We ran PBE0-D3(BJ)//ωB97X-D3(BJ) on the gas-phase protolysis Rh(acac)(cod) + HN(CH3)2 → Rh(N(CH3)2)(cod) + Hacac (Hacac: acetylacetone (enol), acac: acetylacetonate, cod: 1,5-cyclooctadiene) (remark: the same calculation in ωB97M-V missed its lab check on transition metals' reaction enthalpies) and found that its reaction enthalpy ΔH_r (298 K) is 145.9 kJ mol⁻¹.

We ran PBE0-D3(BJ)//ωB97X-D3(BJ) on the gas-phase oxidative addition Pt(acac)2 + N2H4 → Pt(acac)2(NH2)2 (acac: acetylacetonate) (remark: the same calculation in ωB97M-V missed its lab check on transition metals' reaction enthalpies) and found that its reaction enthalpy ΔH_r (298 K) is -11.9 kJ mol⁻¹.